Calculated properties

ordered Ge0.375Si0.625 (Cm), neutral Si-site vacancy (site 4 of 5), 32-atom supercell / r2SCAN / calculated gap between filled and empty levels 0.000 eV
AlB3N4 (Pm), neutral N vacancy (site 3 of 4), 32-atom cell / HSE06@PBE / calculated gap between filled and empty levels 1.188 eV / net spin moment of the cell 1 μB / largest spin moment on one atom 0.065 μB
PbSnSe2 (P1) / LAK / calculated gap between filled and empty levels 0.147 eV
CuZn2InSe4 (I-42m), Cu-site Ni, site fraction 1/4 / PBE / calculated gap between filled and empty levels 0.000 eV
beta-MoSi2 (P6222), Mo-site W, site fraction 1/9 / PBE / calculated gap between filled and empty levels 0.018 eV
In5AlAs6 (P1), In-site Pb (site 2 of 5), site fraction 1/10 / vdW-DF / calculated gap between filled and empty levels 0.000 eV
TaNb2N3 (R32), neutral Ta-site vacancy, -1% biaxial strain in the (0001) plane, 24-atom supercell / HSE06 / calculated gap between filled and empty levels 0.000 eV
In4Ga3As4Sb3 (P1) / PW91 / calculated gap between filled and empty levels 0.000 eV